Within r²SCAN, LaTiRh (P4/nmm) is found to have a volumetric mass density of 7.24 g/cm³, an E_compound − E_competing phases of 57 meV/atom, an E_coh of 5.27 eV per atom and a density of states at the Fermi energy of 1.10 per eV per atom.
Within r²SCAN, YPuO4 (P4/mmm) is found to have a volumetric mass density of 8.80 g/cm³, an E_compound − E_competing phases of 39 meV/atom and an E_coh of 6.60 eV per atom.